First-principles data

At the r2SCAN level, Ba3Sn2O7 (I4/mmm) shows a r.m.s. amplitude of thermal vibration of Ba along the c-axis at T = 298 K of 0.072 Å, a root-mean-square displacement of barium perpendicular to the c axis at 298 K of 0.080 Å, a r.m.s. amplitude of thermal vibration of Sn along the c-axis at T = 298 K of 0.057 Å, a root-mean-square displacement of tin perpendicular to the c axis at 298 K of 0.053 Å, a r.m.s. amplitude of thermal vibration of O along the c-axis at T = 298 K of 0.090 Å and a root-mean-square displacement of oxygen perpendicular to the c axis at 298 K of 0.093 Å. At the r2SCAN+U level, MgMnVF6 (P42nm) shows a r.m.s. amplitude of thermal vibration of Mg along the c-axis at T = 298 K of 0.077 Å, a root-mean-square displacement of magnesium perpendicular to the c axis at 298 K of 0.087 Å, a r.m.s. amplitude of thermal vibration of Mn along the c-axis at T = 298 K of 0.079 Å, a root-mean-square displacement of manganese perpendicular to the c axis at 298 K of 0.091 Å, a r.m.s. amplitude of thermal vibration of V along the c-axis at T = 298 K of 0.073 Å and a root-mean-square displacement of vanadium perpendicular to the c axis at 298 K of 0.079 Å. According to r2SCAN+rVV10, AsHg₃ISe₄ (P6₃mc) has a r.m.s. amplitude of thermal vibration of I along the c-axis at T = 298 K of 0.134 Å and a root-mean-square displacement of iodine perpendicular to the c axis at 298 K of 0.148 Å. At the r2SCAN+rVV10 level, Ca₂MgSb₂ (Cmc2₁) shows an rms displacement of Sb along the a axis at 298 K of 0.091 Å, a b-axis RMS displacement of Sb at 298 K of 0.104 Å and a r.m.s. amplitude of thermal vibration of Sb along the c-axis at T = 298 K of 0.141 Å.